Computed values

## the aqueous cleavage of the Si-H bond of Si(SiH3)(PH2)(OH)-H (a cluster model of silicon with phosphorus) by HF, 3 further explicit waters, etchant at 1 mol/L, associative path
r2SCAN-D4/SMD//B3LYP-D4 results
remark: this method missed its lab check
free energy of the pre-reaction complex with respect to the isolated reactants at 25 °C: 19.2 kJ mol⁻¹
ΔG_IM relative to the sum of the isolated reactants (adduct intermediate, T = 25 °C): 46.2 kJ mol⁻¹
ΔG(TS2, Si–H cleavage + H transfer) vs. separated reactants at 25 °C: 45.9 kJ mol⁻¹
ΔG of the product complex vs. separated reactants (25 °C): -79.4 kJ mol⁻¹

## the aqueous cleavage of the Si-O bond of Si(OH)F2-OSiH3 (a cluster model of SiO2) by water, 3 further explicit waters, in pure water, associative path
DLPNO-CCSD(T)/CBS//B3LYP-D4 plus ωB97M-V/SMD solvation results
remark: this method missed its lab check
free energy of the pre-reaction complex with respect to the isolated reactants at 25 °C: 16.7 kJ mol⁻¹
activation free energy from the separated reactants to the first transition state (Si–O bond formation) at 25 °C: 31.0 kJ mol⁻¹
G_rel of the 1st intermediate (adduct, T = 25 °C, referenced to separated reactants): 23.9 kJ mol⁻¹
Gibbs free energy of the second intermediate (adduct) relative to the separated reactants at 25 °C: 42.7 kJ mol⁻¹
G(TS3, H transfer) − G(isolated reactants) at 25 °C: 50.2 kJ mol⁻¹
relative free energy ΔG of the adduct INT3 at 25 °C with the separated reactants as reference: 48.2 kJ mol⁻¹